DFT results

HfSnS2Se2 in P-3m1, -1.5% biaxial strain in the (0001) plane by DFT-LDA → E_strain 4.990 meV per atom, mean in-plane stress (negative in compression) -2.399 GPa